Simulation summary

* In2O3: In2O3 with 2 Ga, 1 O and 1 Si added, and 3 In removed, in charge state −1, structure c740c6: PBEsol energy relative to the initial configuration -0.39 eV